DFT results

## gas-phase reaction As(NH2)3 → As(NH2)2 + NH2
CCSD(T)//PBE0-D3(BJ) results
remark: not checked against measurements
bond dissociation enthalpy at 298 K: 294.2 kJ/mol

## δ-ZnCl<sub>2</sub> cut to expose its (100) plane, ligand transfer Cl* + HCOOH → HCOO* + HCl, which hands HCOO to a top Zn atom (originally bonded to 4 Cl), 1.82 nm² supercell
RPBE//r2SCAN+rVV10 results
remark: not checked against measurements
adsorption energy before reaction (negative if bound): 0.11 eV
reaction energy (from the separated reactants to the separated products): 0.49 eV
reaction energy (from the separated reactants to the adsorbed products, before desorption): 0.46 eV
desorption energy of the gaseous product: 0.03 eV